Formula	Space group	System	Theory	Remark	Result	measured
La3SnO6	R-3	-	r²SCAN+rVV10	-	formation energy -3.17 eV/atom	-
CdC5N4H5Cl3	P21/c	-	HSE06	-	theoretical band gap 4.31 eV	-
ZrCd	P4/mmm	-	r2SCAN	-	mean atomic volume 21.6 Å³/atom	-
TbPdGa2	Cmcm	(110) surface	RPA, on RPBE's structures	-	adsorption energy of CO in the random phase approximation -0.83 eV	-
TiAlGe	Cmcm	(010) surface	r2SCAN	-	work function Φ 4.14 eV	-
Ca6Sn2O	Fm-3m	-	r²SCAN+rVV10	-	theoretical band gap 0.41 eV	-
SrAg2SiSe4	I-42m	-	r²SCAN+rVV10	-	mean atomic volume 24.6 Å³/atom	-
zirconium monoboride	R-3m	-	PBEsol	-	mean atomic volume 13.6 Å³/atom	-
(041)-oriented BaCaSn2 surface	Cmcm	-	r2SCAN	-	work function Φ 2.21 eV	-
AgMg2AlTe4	I-42m	-	HSEsol	-	net magnetic moment μ 0.00 μB/atom	-
Zn2GaO2N	Cmc21	(190) surface	r2SCAN	-	surface energy per unit area 1.42 J m-2	-
MgAuO2	Cmmm	-	r2SCAN	-	formation energy -1.51 eV/atom	-
Sb2Se2S	R-3m	-	r²SCAN+rVV10	-	shear modulus μ 23 GPa; tensile modulus 56 GPa	-
TaNi2Ru	P4/mmm	-	r2SCAN	the magnetic order is undecided	net magnetic moment μ 0.14 μB/atom	-
covellite CuS	P63/mmc	(0001) surface	RPBE	on the Cu side of (0001), next to Cu and S	dissociative adsorption barrier of gas-phase O2 (RPBE) 0.86 eV; E_ads(dissociated O2, adjacent fragments, RPBE) -0.88 eV	-
La2Cu15Zn2	R-3m	slab: large	r2SCAN	-	energy of adsorption of OH (r²SCAN meta-GGA) -1.57 eV	-
rhombohedral bismuth telluride	-	-	r²SCAN+rVV10	-	crystallographic density Dx 7.55 g cm⁻³; decomposition energy (negative if stable) -64 meV per atom; energy of cohesion 2.77 eV/atom	density = 7.74 g/cm³ (hexagonal, 298 K), cohesive energy = 2.34 eV per atom (heats of formation)
Cu8Sn3VSe4S8	Cm	-	HSE06	-	theoretical band gap 0.00 eV	-
CeZr3O8	I-42m	-	r2SCAN	-	equilibrium crystal shape (ECS) elongation 1; equilibrium crystal shape (ECS) flatness 1.097; Wulff-averaged surface energy 1.17 J m-2; 5 nm particle formation energy -3.567 eV/atom; sphericity Ψ of the equilibrium particle shape 0.92	-
zinc-blende gallium antimonide	-	-	r2SCAN	-	formation energy -0.23 eV/atom	formation enthalpy = -41.8 kJ/mol, or -0.217 eV/atom (298 K)
Ca2AgSi2	C2/m	-	r2SCAN	-	mean atomic volume 22.1 Å³/atom	-
TiW3	Immm	(013) surface	r2SCAN	-	work function Φ 3.99 eV	-
(101)-oriented MgAlSi surface	Pnma	-	r2SCAN	-	work function Φ 3.72 eV	-
AgHg2AlS4	I-42m	Cu atom occupying a Hg lattice site (Cu_Hg)	the study of a defect (r²SCAN, against HSE06's band edges)	-	defect formation energy at mid-gap under the most favorable growth conditions 0.40 eV	-
Ba3Pt	Cmmm	-	r²SCAN+rVV10	-	mean atomic volume 50.1 Å³/atom	-
Sr2Zn3(PO4)2(TeO3)2	P21/c	-	HSE06	-	theoretical band gap 5.35 eV	-
(01-12)-oriented LaScCu2Si2 surface	P-3m1	-	r2SCAN	-	surface energy per unit area 1.32 J m-2	-
Sr2Zn3O5	Amm2	-	HSEsol	-	formation energy -2.01 eV/atom	-
InGeTe	R-3m	-	r²SCANh	-	net magnetic moment μ 0.00 μB/atom	-
Sc6CN2	C2/m	(20-1) surface	r2SCAN	on (20−1), nearest to Sc	r2SCAN activation energy for H2 dissociation from the gas phase 0.2 eV; transition-state (TS) energy for H2 splitting at the r2SCAN level 0.20 eV	-
(001)-oriented Ca4ZnO5 surface	I4	-	r²SCAN+rVV10	-	surface energy per unit area 0.92 J m-2	-
CdSiN2	Pna21	-	HSE06 with spin-orbit coupling where it matters, at 300 K	-	n-type DOS effective mass md* at the HSE06 level 0.34 m0	-